DFT results

Q: What does HSE06 give for CsSnFBr2 in P2_1/m (at a pressure of 1.5 GPa) (remark: without LO-TO splitting)?
A: The highest-frequency Γ mode without LO–TO splitting is 448 cm⁻¹.

Task: estimate the r2SCAN+D3(BJ) result for ScPd2CuGa2 in P-3m1.
Answer: near-Fermi-level density of states (DOS, window half-width ≈ 0.2 eV) 0.398 states/eV per atom

Task: estimate the rSCAN result for ZrPt6Al in P4/mmm (remark: doubtful: it includes the strain energy of another functional's geometry).
Answer: enthalpy of formation -0.91 eV atom⁻¹

Task: estimate the rVV10 result for PtTeF2 in P21/m.
Answer: bulk modulus B0 55 GPa

Q: What does r2SCAN give for YNi2Al in P6_3/mmc?
A: The electron-phonon resistivity at 300 K is 14.1 μΩ·cm.

Task: estimate the HSE06 result for ScAgGa in P-6m2 (uniaxial strain ε = +0.75% along [1-100]) (remark: without LO-TO splitting).
Answer: highest-frequency Γ mode without LO–TO splitting 211 cm⁻¹

Q: What does PBEsol give for Zr2CN4 in P-3m1?
A: The Debye temperature from elastic wave velocities is 383.4 K.

Task: estimate the PBEsol result for Rb5AgO2Te in P4/mmm.
Answer: mean high-frequency relative permittivity 3.509 and static refractive index n(0) averaged over directions 1.873

Q: What does PBEsol give for YAu2Zn3 in P6/mmm?
A: The electron-phonon resistivity at 300 K is 30.9 μΩ·cm.

Q: What does PBEsol give for Ba3TiS4O in R3m?
A: The static dielectric constant is 13.0.

Q: What does PET-MAD-S 1.6 (machine-learned potential) give for Zr2PdAs3 in P-4m2?
A: The lowest zone-center optical phonon frequency (negative if imaginary) is 59.03 cm⁻¹.

Q: What does vdW-DF3-opt2 give for ZrCu5P in P4/mmm?
A: The near-Fermi-level density of states (DOS, window half-width ≈ 0.2 eV) is 0.666 states/eV per atom.

Q: What does HSE06 give for high-temperature tetragonal niobium oxide phosphate?
A: The calculated direct gap Eg,dir is 5.277 eV.

Q: What does HSE06 give for MgAg2SnS4 in P-42m?
A: The calculated band gap is 1.63 eV.

Q: What does r2SCAN give for Rb2RuO2Cl4 in I4/mmm?
A: The calculated direct gap Eg,dir is 1.751 eV.

Task: estimate the DSH result for ordered ZnS0.8Se0.2 in I-4.
Answer: calculated direct gap Eg,dir 3.752 eV

Q: What does PBEsol give for Ba3Ca2Bi2O2 in P-4m2 (constrained to the Sr3Ca2Bi2O2 lattice)?
A: The lowest zone-center optical phonon frequency (negative if imaginary) is -148.4 cm⁻¹.

Q: What does PBEsol give for CdInPS in R3m?
A: The enthalpy of formation is -0.41 eV atom⁻¹.

Q: What does r2SCAN give for In3TaS4 in I-43m?
A: The enthalpy of formation is -0.69 eV atom⁻¹.

Task: estimate the PBEsol result for MnRuNiAl in F-43m (+0.75% uniaxial strain along [001]).
Answer: lowest zone-center optical phonon frequency (negative if imaginary) 202.9 cm⁻¹

Task: estimate the rVV10 result for NaSnGaF6 in P3 (remark: doubtful).
Answer: directional harmonic mean hole mass ⟨1/mh*⟩⁻¹ 7.034 m_0

Q: What does PBEsol give for Sr2AgGa3 in Pmm2?
A: The enthalpy of formation is -0.43 eV atom⁻¹.

Q: What does BEEF-vdW give for CuZnAl4 in I4_1/amd?
A: The cell volume per atom is 17.1 A^3/atom.

Q: What does vdW-DF3-opt2 give for CaHfPt2Sn in I-4m2?
A: The near-Fermi-level density of states (DOS, window half-width ≈ 0.2 eV) is 0.621 states/eV per atom.

Task: estimate the r2SCAN+rVV10 result for CrMn2Ni in Fm-3m.
Answer: near-Fermi-level density of states (DOS, window half-width ≈ 0.2 eV) 0.447 states/eV per atom, Fermi velocity averaged over the Fermi surface 2.150 10⁵ m/s, spin polarization P close to the Fermi level 70.24 % and largest single-site spin moment (m_max) 3.839 μB

Task: estimate the r2SCAN result for Zn2CoSn in P6_3/mmc.
Answer: enthalpy of formation 0.09 eV atom⁻¹

Task: estimate the OFR2 result for SrPbLaTaO6 in Cm (constrained to the BaSrLaTaO6 lattice).
Answer: calculated band gap 3.09 eV

Task: estimate the optB88-vdW result for LaYPdZn in Amm2.
Answer: enthalpy of formation -0.60 eV atom⁻¹

Q: What does PBEsol give for SrPbTeO6 in P312 ([0001], [11-20] shear strain component = +4.5%)?
A: The lowest zone-center optical phonon frequency (negative if imaginary) is 85.33 cm⁻¹, the mean high-frequency relative permittivity is 3.970 and the static refractive index n(0) averaged over directions is 1.992.

Task: estimate the WC result for Rb2AuH5 in I4mm.
Answer: lowest zone-center optical phonon frequency (negative if imaginary) 59.65 cm⁻¹

Task: estimate the HSE06 result for ordered Sn0.375Si0.125Ge0.5 in Amm2.
Answer: calculated band gap 0.00 eV

Task: estimate the mBEEF result for BaAu2InS4 in I222 (remark: doubtful: it includes the strain energy of another functional's geometry).
Answer: enthalpy of formation -0.84 eV atom⁻¹